{"formula": "tetragonal MoO₂(100)/tetragonal BaSe₃(100) stack", "xc": "r²SCAN+rVV10", "remark": "this method failed a lab check: work of separation", "work of separation [J/m²]": 0.985}
{"formula": "rhombohedral PtTe(0001)/hexagonal Os(0001) stack", "xc": "r²SCAN+rVV10", "work of separation [J/m²]": 2.09, "shortest distance across [Å]": 2.60, "contact potential [eV]": -0.620}
{"formula": "cubic Na(110)/tetragonal Mo₅Si₃(110) stack", "xc": "r²SCAN+rVV10", "work of separation [J/m²]": 1.45, "shortest distance across [Å]": 2.92, "contact potential [eV]": -1.67}
{"formula": "cubic Pd(111)/cubic Al(111) stack, fit 2", "xc": "r²SCAN+rVV10", "work of separation [J/m²]": 4.56, "shortest distance across [Å]": 2.30, "contact potential [eV]": 1.15}
{"formula": "hexagonal LaCu₂(0001)/cubic NbRh₃(111) stack, fit 3", "xc": "r²SCAN+rVV10", "work of separation [J/m²]": 3.64, "shortest distance across [Å]": 2.49, "contact potential [eV]": -0.791}
{"formula": "tetragonal IrO₂(110)/cubic SrTiO₃(100) stack, fit 2", "xc": "r²SCAN+rVV10", "remark": "this method failed a lab check: work of separation", "work of separation [J/m²]": 2.05}
{"formula": "cubic Pd(100)/cubic MgO(100) stack", "xc": "r²SCAN+rVV10", "remark": "this method failed a lab check: work of separation", "work of separation [J/m²]": 1.09}
{"formula": "cubic ScPt(110)/rhombohedral CaSnF₆(01-12) stack", "xc": "r²SCAN+rVV10", "remark": "this method failed a lab check: work of separation", "work of separation [J/m²]": 1.88}
{"formula": "orthorhombic ZrGe₂(010)/monoclinic HfS₃(001) stack", "xc": "r²SCAN+rVV10", "remark": "this method failed a lab check: work of separation", "work of separation [J/m²]": 1.54}
{"formula": "cubic GaSb(110)/cubic ScPtSb(110) stack", "xc": "r²SCAN+rVV10", "work of separation [J/m²]": 1.82, "shortest distance across [Å]": 2.72, "interface dipole [eV]": 0.0447}
{"formula": "cubic Co₂FeGa(110)/cubic Au(110) stack", "xc": "r²SCAN+rVV10", "work of separation [J/m²]": 3.03, "shortest distance across [Å]": 2.57, "contact potential [eV]": -0.312}
{"formula": "tetragonal BaCu₂O₂(100)/rhombohedral LiCoO₂(0001) stack", "xc": "r²SCAN+rVV10", "work of separation [J/m²]": 1.56, "shortest distance across [Å]": 1.79, "interface dipole [eV]": 1.34}
{"formula": "cubic KMgH₃(110)/cubic Ge(110) stack, fit 2", "xc": "r²SCAN+rVV10", "work of separation [J/m²]": 1.36, "shortest distance across [Å]": 1.57, "interface dipole [eV]": -1.90}
{"formula": "I4/mmm In(110) on P63/mcm Hf5Si3(0001), fit 4", "xc": "r²SCAN+rVV10", "work of separation [J/m²]": 2.49, "shortest distance across [Å]": 2.72, "contact potential [eV]": 0.950}
{"formula": "cubic ZnSe(110)/tetragonal Hg₂GeSe₄(001) stack, fit 2", "xc": "r²SCAN+rVV10", "work of separation [J/m²]": 0.272, "shortest distance across [Å]": 2.78, "interface dipole [eV]": 0.0372}
{"formula": "Cmc21 MoP2(111) on Pnma Sb2S3(100), fit 2", "xc": "r²SCAN+rVV10", "remark": "this method failed a lab check: work of separation", "work of separation [J/m²]": 0.517}
{"formula": "tetragonal Nb₅Se₄(110)/cubic Cu(100) stack, fit 2", "xc": "r²SCAN+rVV10", "work of separation [J/m²]": 1.59, "shortest distance across [Å]": 2.42, "contact potential [eV]": -0.857}
{"formula": "Fm-3m ScAs(100) on P42/nmc Zn3P2(001)", "xc": "r²SCAN+rVV10", "remark": "this method failed a lab check: work of separation", "work of separation [J/m²]": 0.949}
{"formula": "I4/mmm MoSi2(110) on P-3m1 BaMg2As2(0001)", "xc": "r²SCAN+rVV10", "remark": "this method failed a lab check: work of separation", "work of separation [J/m²]": 1.51}
{"formula": "trigonal Cs₂PtC₂(10-10)/monoclinic B₄C(010) stack", "xc": "r²SCAN+rVV10", "work of separation [J/m²]": 0.358, "shortest distance across [Å]": 3.23, "interface dipole [eV]": -2.78}
{"formula": "hexagonal Ru(0001)/cubic Pd(111) stack", "xc": "r²SCAN+rVV10", "work of separation [J/m²]": 5.01, "shortest distance across [Å]": 2.70, "contact potential [eV]": -0.260}
{"formula": "Ag(111) on InTaO4(010) (wolframite structure)", "xc": "r²SCAN+rVV10", "remark": "this method failed a lab check: a work of adhesion's change between two substrates", "work of separation [J/m²]": 1.01, "work of adhesion (at most twice the metal's surface energy) [J/m²]": 1.01, "contact angle [degrees]": 100}
{"formula": "hexagonal Ti(10-11)/cubic LiF(100) stack", "xc": "r²SCAN+rVV10", "remark": "this method failed a lab check: work of separation", "work of separation [J/m²]": 0.622}
{"formula": "tetragonal Pb₂ZrTiO₆(110) [perovskite (100)]/cubic UO₃(100) stack", "xc": "r²SCAN+rVV10", "work of separation [J/m²]": 1.33, "shortest distance across [Å]": 1.91, "interface dipole [eV]": -1.06}